DFT results

HSE06 hybrid DFT gives Hg2CdS2Se in R3m, #160 (-2.25% equibiaxial strain in (0001)) a theoretical energy band gap of 0.6 eV.
HSE06 hybrid DFT gives Cu3NbS3Se in R3m a theoretical energy band gap of 2.6 eV.
HSE06@PBE gives MgSnO2 in P21/m, #11 a theoretical energy band gap of 2.7 eV.
PBE0 predicts that Zn4PbSe5 in I-4m2, #119 has a theoretical energy band gap of 2.3 eV.
HSE06 hybrid DFT gives PtFeTaTi in F-43m, #216 (remark: doubtful) a theoretical energy band gap of 0.0 eV.
HSE06 hybrid DFT predicts that SnTa2ZrSe8 in P2/m, #10 (ε = +2% along [010], all other strain components zero) has a theoretical energy band gap of 0.0 eV.
DFT (PBEsol) gives PbZrSr2O6 in R3, #146 a theoretical energy band gap of 2.5 eV.
r2SCAN meta-GGA predicts that Al2In3B3P8 in P222, #16 (biaxially strained by +2% in the (010) plane, cell otherwise fixed) has a theoretical energy band gap of 0.7 eV.
HSE06 hybrid DFT gives Na2ZnF4 in I4/mmm a theoretical energy band gap of 6.2 eV.
HSE06 hybrid DFT predicts that Al3GaInSb5 in R3m, #160 (+3% equibiaxial strain in (0001)) has a theoretical energy band gap of 0.5 eV.
HSE06+D3 gives C3H20N4Se10 in Fmm2 a theoretical energy band gap of 2.0 eV.
r2SCAN meta-GGA gives CoYCa in Cmcm, #63 (antiferromagnetic order between adjacent (001) planes) a theoretical energy band gap of 0.0 eV.
rev-vdW-DF2 gives IrAgCu2Al4 in P3m1 (+1.6% uniaxial strain along [0001]) a theoretical energy band gap of 0.0 eV.
optPBE-vdW gives Bi8Al3Ga5 in Amm2, #38 (with the lattice vectors of Ga5Al3Sb8) a theoretical energy band gap of 0.0 eV.
DFT (PBEsol) predicts that zinc aluminate spinel in Fd-3m, #227 has a theoretical energy band gap of 4.0 eV.
HSE06 hybrid DFT gives PdPtCo2Si2 in P-4m2, #115 a theoretical energy band gap of 0.0 eV.
WC predicts that zircon-type bismuth orthovanadate (uniaxial [001] strain of +2.25%) has a theoretical energy band gap of 2.6 eV.
HSE06 hybrid DFT predicts that Pb3Ru4Mn in I4/mmm, #139 (-0.8% equibiaxial strain in (001)) has a theoretical energy band gap of 0.0 eV.
HSE03 gives PdP2 in Pa-3 a theoretical energy band gap of 0.2 eV. When PdP2 (C2/c) is measured, the band gap is 0.65 eV.
HISS predicts that EuSi2 in I41/amd has a theoretical energy band gap of 0.0 eV.
r2SCAN+rVV10 gives NiCo2Mo3Si3 in P3m1, #156 (uniaxial [1-100] strain of +1%) a theoretical energy band gap of 0.0 eV.
HSE06 hybrid DFT gives Ca2Se3 in P-1, #2 (with the lattice vectors of Ba2Se3) a theoretical energy band gap of 1.6 eV.
PBEsol+DMFT gives Be4FeSn in F-43m a theoretical energy band gap of 0.3 eV.
r2SCAN meta-GGA gives Pd3MgNb6 in Amm2, #38 a theoretical energy band gap of 0.0 eV.
DFT (PBEsol) predicts that CuSrCa2O4 in Cmmm, #65 has a theoretical energy band gap of 0.0 eV.
HSEsol predicts that Nb2ScYSi2 in Ima2, #46 has a theoretical energy band gap of 0.0 eV.
HSE12s+SOC gives Bi3Sb2Se in Immm a theoretical energy band gap of 0.0 eV.
WC gives ZnCdS2 in P-4m2, #115 a theoretical energy band gap of 1.3 eV.
r2SCANh gives magnesia in I4/m, #87 a theoretical energy band gap of 4.7 eV. Measurements on MgO (magnesia, Fm-3m) find a band gap of 7.8 eV.
HSE06 hybrid DFT predicts that GaCu2AgSe4 in I-42m, #121 has a theoretical energy band gap of 0.0 eV.
DFT (PBEsol) predicts that Mg5Ag in I4/mcm, #140 (with the lattice vectors of AgCd5) has a theoretical energy band gap of 0.0 eV.
DFT (PBEsol) predicts that SnZrSe2S2 in P-4, #81 has a theoretical energy band gap of 1.0 eV.